Calculated properties

bare Si-Co-Si-terminated CoSi₂(111) surface, reaction Ru(tmm)(CO)3 → Ru(tmm)(CO)2* + CO* (Ru(tmm)(CO)3 = tricarbonyl(trimethylenemethane)ruthenium) at a full inhibitor layer of aniline (bound by aniline → C6H6N* + H*; 3.6 per nm²), 1.10 nm² surface unit cell, gas-phase pressure of 10 Pa; transition-state theory on rev-vdW-DF2//r²SCAN+rVV10 (remark: not checked against measurements; a structure isn't fully relaxed; an upper limit; from a constrained structure, not a true saddle; the true top may be higher; with estimated vibrations); Arrhenius activation energy for reaction from the adsorbed state (250 °C): 2.25 eV; log10 of the rate constant from the adsorbed state in s⁻¹ at 250 °C: -11.0; log10 of the reaction probability at 250 °C: -24.7
wurtzite CoO(0001) with 5.7 bridging OH per nm² (a model of native cobalt oxide), reaction C6H11O* + H2O → C6H12O + OH* at a full inhibitor layer of 3-hexyne (bound by hexyne + H* → C6H11*; 2.8 per nm²), 1.40 nm² surface unit cell, gas-phase pressure of 10 Pa; transition-state theory on r²SCAN+rVV10 (remark: this method missed its lab check on layers' densities and losses; a higher saddle may lie on the way; includes a rearrangement of the surface; the top comes before the co-reactant splits); Arrhenius activation energy for reaction from the adsorbed state (250 °C): 1.27 eV; log10(A / s⁻¹) for the reaction from the adsorbed state at 250 °C: 13.4; log10 of the rate constant from the adsorbed state in s⁻¹ at 250 °C: 1.1
β-Si₃N₄(0001) covered with Cl (6.0 nm⁻²) and NH (6.0 nm⁻²), reaction Ru(tmm)(CO)3 → Ru(tmm)(CO)2* + CO (Ru(tmm)(CO)3 = tricarbonyl(trimethylenemethane)ruthenium), 1.50 nm² surface unit cell, gas-phase pressure of 10 Pa; transition-state theory on HSE06-D3(BJ)//r²SCAN+rVV10 (remark: r2SCAN+rVV10 missed its lab check on sticking probabilities); Arrhenius activation energy for reaction from the adsorbed state (250 °C): 1.81 eV; log10 of the rate constant from the adsorbed state in s⁻¹ at 250 °C: -3.7; log10 kr (reverse reaction, kr in s⁻¹) at 250 °C: 9.3; log10 of the reaction probability at 250 °C: -17.4
bare (0001) face of cobalt, reaction RuCpEt(CO)2 → C9H9O2Ru* + H* (by C-H scission; RuCpEt(CO)2 = dicarbonyl(cyclopentadienyl)(ethyl)ruthenium), 0.84 nm² surface unit cell, gas-phase pressure of 10 Pa; transition-state theory on rev-vdW-DF2//r²SCAN+rVV10 (remark: this method missed its lab check on sticking probabilities; with estimated vibrations); Arrhenius activation energy for reaction from the adsorbed state (250 °C): 0.14 eV; log10 of the rate constant from the adsorbed state in s⁻¹ at 250 °C: 12.1; log10 kr (reverse reaction, kr in s⁻¹) at 250 °C: 10.7; log10 of the reaction probability at 250 °C: 0.0
amorphous Ta₂O₅ with 4.7 OH/nm² after O-H* + Mo(C₆H₆)₂ → O-Mo(C₆H₆)(C₆H₆·H)*, reaction Mo(C6H6)(C6H6·H)* + H2 → Mo(C6H6·H)(H2)* + C6H6 (with the co-reactant's H-H bond parted), 1.27 nm² surface unit cell, gas-phase pressure of 10 Pa; transition-state theory on ωB97M-V//r²SCAN+rVV10 (remark: not checked against measurements; a lower path may exist; from a constrained structure, not a true saddle; one patch of a glass that a learned potential made; the slab has a lower form; with estimated vibrations); Arrhenius activation energy for reaction from the adsorbed state (250 °C): 1.02 eV; log10 of the rate constant from the adsorbed state in s⁻¹ at 250 °C: 1.7; log10 of the reaction probability at 250 °C: -11.8
(0001)-oriented Ru with a (2×2) superstructure of hcp-bound O (one O per four surface Ru atoms), reaction Ru(EtCp)2 → C14H17Ru* + H* (by C-H scission, on the surface's metal atoms; Ru(EtCp)2 = bis(ethylcyclopentadienyl)ruthenium) at a full inhibitor layer of aniline (bound by aniline → C6H6N* + ½ H2; 4.0 per nm²), 1.76 nm² surface unit cell, gas-phase pressure of 10 Pa; transition-state theory on r²SCAN+rVV10 (remark: not checked against measurements; with estimated vibrations); Arrhenius activation energy for reaction from the adsorbed state (250 °C): 1.85 eV; log10(A / s⁻¹) for the reaction from the adsorbed state at 250 °C: 14.1; log10 of the rate constant from the adsorbed state in s⁻¹ at 250 °C: -3.8; log10 kr (reverse reaction, kr in s⁻¹) at 250 °C: 7.7; log10 of the reaction probability at 250 °C: -16.3
bare (110) face of tungsten, reaction [C4H9S]* + Mo(NtBu)2(NMe2)2 → NMe2* + [C4H9S]Mo(NtBu)2(NMe2) (Mo(NtBu)2(NMe2)2 = bis(tert-butylimido)bis(dimethylamido)molybdenum) at a full inhibitor layer of butanethiol (bound by BuSH → C4H9S* + ½ H2; 6.1 per nm²), 1.48 nm² surface unit cell, gas-phase pressure of 10 Pa; transition-state theory on optB88-vdW//r²SCAN+rVV10 (remark: not checked against measurements; an inhibitor lifts off the surface, over an unknown barrier; from a constrained structure, not a true saddle; with estimated vibrations); Arrhenius activation energy for reaction from the adsorbed state (250 °C): 8.32 eV; log10 of the rate constant from the adsorbed state in s⁻¹ at 250 °C: -70.9; log10 of the reaction probability at 250 °C: -83.8
amorphous HfO₂ surface with an OH density of 6.7 nm⁻², reaction O-H* + Hf(NMe2)4 → O-Hf(NMe2)3* + HNMe2 (Hf(NMe2)4 = tetrakis(dimethylamido)hafnium) at a full inhibitor layer of butanoic acid (bound by nPrCOOH + OH* → C4H7O2* + H2O; 5.0 per nm²), less one molecule per cell,, 1.19 nm² surface unit cell, gas-phase pressure of 10 Pa; transition-state theory on ωB97M-V//r²SCAN+rVV10 (remark: not checked against measurements; a surface atom is drawn up, over an unknown barrier; an unconfirmed saddle; one patch of a glass that a learned potential made; the top may be a constrained point on the way into the layer; with estimated vibrations); Arrhenius activation energy for reaction from the adsorbed state (250 °C): 1.21 eV; log10 of the rate constant from the adsorbed state in s⁻¹ at 250 °C: -2.4; log10 kr (reverse reaction, kr in s⁻¹) at 250 °C: 3.7; log10 of the reaction probability at 250 °C: -13.0
bare Cu(111), reaction [C6H6N]* + Hf(MeCp)2Me2 → Me* + [C6H6N]Hf(MeCp)2Me (Hf(MeCp)2Me2 = dimethylbis(methylcyclopentadienyl)hafnium) at a full inhibitor layer of aniline (bound by aniline → C6H6N* + ½ H2; 5.4 per nm²), less one molecule per cell,, 1.48 nm² cell, gas at 10 Pa; transition-state theory on optB88-vdW//r²SCAN+rVV10 (remark: not checked against measurements; a higher saddle may lie on the way; a lower path may exist; a surface atom is drawn up, over an unknown barrier; an inhibitor lifts off the surface, over an unknown barrier; an unconfirmed saddle; with estimated vibrations); Arrhenius activation energy for reaction from the adsorbed state (250 °C): 2.05 eV; log10 of the rate constant from the adsorbed state in s⁻¹ at 250 °C: -7.6; log10 kr (reverse reaction, kr in s⁻¹) at 250 °C: 6.7; log10 of the reaction probability at 250 °C: -18.8
4H-SiC(0001) slab with every top-layer silicon atom terminated by one OH group, reaction Ru(PhEt)(Et-chd) → Ru(PhEt)* + Et-chd (with further changes of bonds; Ru(PhEt)(Et-chd) = (1-ethyl-1,4-cyclohexadiene)(ethylbenzene)ruthenium), 0.98 nm² surface unit cell, gas-phase pressure of 10 Pa; transition-state theory on optB88-vdW//r²SCAN+rVV10 (remark: r2SCAN+rVV10 missed its lab check on sticking probabilities; a lower path may exist; crowded by its periodic images; from a constrained structure, not a true saddle; on the hexagonally stacked one of this polytype's two terraces; with estimated vibrations); Arrhenius activation energy for reaction from the adsorbed state (250 °C): 2.55 eV; log10 of the rate constant from the adsorbed state in s⁻¹ at 250 °C: -11.8
amorphous SiO2 with 4.1 OH per nm², reaction O-H* + SiH2I2 → O-SiH2I* + HI at a full inhibitor layer of (dimethylamino)trimethylsilane (bound by SiMe3(NMe2) + H* → SiC3H9* + C2H7N; 2.8 per nm²), 1.45 nm² cell, gas at 10 Pa; transition-state theory on rev-vdW-DF2//r²SCAN+rVV10 (remark: not checked against measurements; one patch of a glass that a learned potential made; the slab has a lower form; with estimated vibrations); Arrhenius activation energy for reaction from the adsorbed state (400 °C): 1.61 eV; log10 of the rate constant from the adsorbed state in s⁻¹ at 400 °C: 0.0; log10 kr (reverse reaction, kr in s⁻¹) at 400 °C: -0.1; log10 of the reaction probability at 400 °C: -15.1
(0001) facet of hexagonal La₂O₃ bearing 10.0 hydroxyl (OH) groups per square nanometer, reaction [C4H9S]* + MoCl5 → Cl* + [C4H9S]MoCl4 at a full inhibitor layer of butanethiol (bound by BuSH + OH* → C4H9S* + H2O; 5.8 per nm²), 1.20 nm² surface unit cell, gas-phase pressure of 10 Pa; transition-state theory on r²SCAN+rVV10 (remark: not checked against measurements; a higher saddle may lie on the way; an unconfirmed saddle; the slab has a lower form; the surface has many forms, and lower ones may exist; with estimated vibrations); Arrhenius activation energy for reaction from the adsorbed state (400 °C): 2.78 eV; log10(A / s⁻¹) for the reaction from the adsorbed state at 400 °C: 11.5; log10 of the rate constant from the adsorbed state in s⁻¹ at 400 °C: -9.4; log10 of the reaction probability at 400 °C: -23.0